DFT results

r2SCAN gives AlAuCuZr [P$\bar{6}$m2] a mean interband ε2 from 800 to 2500 nm of 25.
r2SCAN gives Al$_{2}$AgV [P4/mmm] a mean interband ε2 from 800 to 2500 nm of 37.
r2SCAN predicts that La2Cu3InAl4 [P-4m2] has a mean interband ε2 from 800 to 2500 nm of 27.
r2SCAN gives Al$_{9}$Pd$_{3}$Ca$_{2}$ [Cmcm] a mean interband ε2 from 800 to 2500 nm of 21.
r2SCAN gives Ru$_{6}$ZrSc$_{5}$ [Immm] a mean interband ε2 from 800 to 2500 nm of 11.
r2SCAN gives CuPt$_{2}$TiLa [I$\bar{4}$m2] a mean interband ε2 from 800 to 2500 nm of 39.
r2SCAN predicts that Cu$_{2}$Pt$_{5}$Pd$_{5}$ [C2/m] has a mean interband ε2 from 800 to 2500 nm of 69.
r2SCAN gives Cu$_{2}$Rh$_{4}$Y$_{2}$B [I4/mmm] a mean interband ε2 from 800 to 2500 nm of 20.